Computed values

MoNb6Au [Amm2] by GGA-PBEsol → V/N 17 Å^3/atom
ordered Cd0.5Zn0.5Se0.25Te0.75 [Fmm2], Fmm2-type ordering by HSE → V/N 30 Å^3/atom
K2PdS2 [Immm] by r²SCAN → V/N 24 Å^3/atom
SrRu2S6 [P-31m] by r²SCAN → V/N 19 Å^3/atom